According to r²SCAN+rVV10 with HSE06 band edges, In(101) on a WS2(0001) substrate (remark: this method failed a lab check: a barrier's change between two metals on one substrate) has an n-type Schottky barrier of 0.408 eV and a p-type Schottky barrier of 1.10 eV.
At the r²SCAN+rVV10 with HSE06 band edges level, SrSn(010) on a Cu3TaSe4(110) substrate (remark: this method failed a lab check: a barrier's change between two metals on one substrate) shows an n-type Schottky barrier of 0.402 eV and a p-type Schottky barrier of 1.99 eV.
According to r²SCAN+rVV10 with HSE06 band edges, TiN(001) deposited on HfSiO4(101) (zircon structure) has an n-type Schottky barrier of 3.03 eV.
At the r²SCAN+rVV10 with HSE06 band edges level, TbTe(100) on a RuAl2(111) substrate (remark: this method failed a lab check: a barrier's change between two metals on one substrate; 4f levels left out) shows an n-type Schottky barrier of 0.851 eV and a p-type Schottky barrier of -0.258 eV.
According to r²SCAN+rVV10 with HSE06 band edges, Cu(110) on a KYS2(10-14) substrate, coincidence cell 2 (remark: this method failed a lab check: a barrier's change between two metals on one substrate) has an n-type Schottky barrier of 0.758 eV and a p-type Schottky barrier of 2.49 eV.
At the r²SCAN+rVV10 with HSE06 band edges level, TiAl3(101) on a MgSb2O6(100) substrate (remark: this method failed a lab check: a barrier's change between two metals on one substrate) shows an n-type Schottky barrier of -0.320 eV and a p-type Schottky barrier of 3.59 eV.
At the r²SCAN with HSE06 band edges level, Ni2Si/Ge(001) shows an n-type Schottky barrier of 0.634 eV and a p-type Schottky barrier of 0.0185 eV.
At the r²SCAN+rVV10 with HSE06 band edges level, NbGe2(10-10) on a CdSnAs2(110) substrate (remark: this method failed a lab check: a barrier's change between two metals on one substrate) shows an n-type Schottky barrier of -0.208 eV and a p-type Schottky barrier of 0.399 eV.
According to r²SCAN+rVV10 with HSE06 band edges, Y2BiO2(001) on a Si(100) substrate (remark: this method failed a lab check: a barrier's change between two metals on one substrate) has an n-type Schottky barrier of 0.818 eV and a p-type Schottky barrier of 0.298 eV.
At the r²SCAN+rVV10 with HSE06 band edges level, NbB(010) on a MgF2(100) substrate (remark: this method failed a lab check: a barrier's change between two metals on one substrate) shows an n-type Schottky barrier of 2.29 eV and a p-type Schottky barrier of 7.34 eV.
According to r²SCAN+rVV10 with HSE06 band edges, PtIn2(111) on a Rb2O(111) substrate, coincidence cell 3 (remark: this method failed a lab check: a barrier's change between two metals on one substrate) has an n-type Schottky barrier of 2.02 eV and a p-type Schottky barrier of 0.722 eV.
At the r²SCAN+rVV10 with HSE06 band edges level, PtSb(10-11) on an YF3(010) substrate (remark: this method failed a lab check: a barrier's change between two metals on one substrate) shows an n-type Schottky barrier of 4.20 eV and a p-type Schottky barrier of 6.11 eV.
According to r²SCAN with HSE06 band edges, Fe/SiGe(001) has an n-type Schottky barrier of 0.676 eV and a p-type Schottky barrier of 0.358 eV.
According to r²SCAN+rVV10 with HSE06 band edges, Sr(0001) on a Cs2HgO2(101) substrate, coincidence cell 3 (remark: this method failed a lab check: a barrier's change between two metals on one substrate) has an n-type Schottky barrier of 0.288 eV and a p-type Schottky barrier of 3.12 eV.
According to r²SCAN with hybrid band edges, a film of a-Sc0.8Sn0.2O1.6 on 4H-SiC (remark: a learned potential made the glass; this method failed a lab check: barrier for electrons) has a conduction band discontinuity (Sc0.8Sn0.2O1.6 minus 4H-SiC) of 0.489 eV.
At the r²SCAN with HSE06 band edges level, Ir/AlAs(110) (remark: this method failed a lab check: a barrier's change between two contacts on one III–V crystal; this method failed a lab check: a barrier's change between two nitrides or other such compounds on Si or Ge) shows an n-type Schottky barrier of 1.00 eV and a p-type Schottky barrier of 0.991 eV.